Calculated properties

## SrBe2As2 (P-3m1, trigonal)
r2SCAN meta-GGA results
energy above hull: 15 meV/atom
cohesive energy: 3.75 eV/atom
density: 4.44 g/cm³

## NiIr2S4 (Fd-3m)
r2SCAN meta-GGA results
field gradient Vzz (Ni): -1.86 ×10²¹ V/m²
field gradient's asymmetry (Ni): 0.00
quadrupole coupling size (Ni): 7.30 MHz
highest NQR line (Ni): 3.65 MHz
field gradient Vzz (S): -1.33 ×10²¹ V/m²
field gradient's asymmetry (S): 0.00